DFT results

| formula | space group | system | method | remark | highest optical phonon frequency at Γ [cm^-1] |
|---|---|---|---|---|---|
| Cs2La2TeSe3 | P3m1 | - | SevenNet-l3i5 (machine-learned potential) | without LO-TO splitting | 151 |
| WHfSe4 | #10 | - | rVV10 | without LO-TO splitting | 234 |
| La3NbO7 | Pnma | +1.2% biaxial strain in the (100) plane | DFT (r2SCAN) | without LO-TO splitting | 828 |
| Zn2PbHgS3Se | #8 | - | DFT-PBEsol | without LO-TO splitting | 315 |
| BiLuH2O2S2 | #6 | - | MACE-MPA-0 (machine-learned potential) | without LO-TO splitting | 3669 |
| C3H3ClN2O3 | P21/m | - | rVV10 | without LO-TO splitting | 3115 |
| SnPd2Sc2 | #127 | - | DFT-PBEsol | without LO-TO splitting | 242 |
| Pb2BaTe3 | #164 | - | PET-OMAD-S (machine-learned potential) | without LO-TO splitting | 120 |
| MgTiCdGa | Pmmm | - | PET-OMat-S (machine-learned potential) | without LO-TO splitting | 282 |
| Ir4Ta4CaBa3 | #107 | - | PET-MAD-S 1.6 (machine-learned potential) | without LO-TO splitting | 222 |
| AuPTe2 | Pm | - | rev-vdW-DF2 | without LO-TO splitting | 373 |
| Mo2Zr | #227 | cell parameters taken from ZrCo2 | MACE-MPA-0 (machine-learned potential) | without LO-TO splitting | 481 |
| In4NP2As | #6 | - | GFN1-xTB (tight binding) | without LO-TO splitting | 398 |
| InAu6Sb | #25 | - | PET-MAD-S 1.6 (machine-learned potential) | doubtful: it relaxed to a cell whose proportions differ from the given one's by over 8%; without LO-TO splitting | 132 |
| Y3Si2C2 | #139 | - | SevenNet-l3i5 (machine-learned potential) | without LO-TO splitting | 906 |
| MoWS3Se | - | two-dimensional structure, uniaxial ΔL/L_0 = -1% along the in-plane direction orthogonal to a shortest lattice vector | Stillinger-Weber (force field) | without LO-TO splitting | 490 |
| ludlockite Fe4PbAs10O22 | - | (001) plane strained biaxially by +1% | r²SCAN+rVV10 | not the ground state; without LO-TO splitting | 804 |
| Zr2Ba2O5 | #123 | - | SevenNet-0 (machine-learned potential) | without LO-TO splitting | 430 |
| Cu4NdLa2Mg4 | #71 | - | MACE-MPA-0 (machine-learned potential) | doubtful: it relaxed to a cell whose proportions differ from the given one's by over 8%; without LO-TO splitting | 239 |
| NiPdPtFe | #10 | - | MACE-MPA-0 (machine-learned potential) | without LO-TO splitting | 243 |
| Al2GeS | #122 | - | DFT-PBEsol | without LO-TO splitting | 390 |
| CdBr2 | - | sheet, +2% uniaxial strain in its plane, at right angles to a shortest lattice vector, other dimensions held | DFT-PBEsol | without LO-TO splitting | 176 |
| SnZnTl2Se4 | #121 | - | SevenNet-0 (machine-learned potential) | without LO-TO splitting | 216 |
| AgPdTi2 | #225 | - | DFT-PBEsol | without LO-TO splitting | 207 |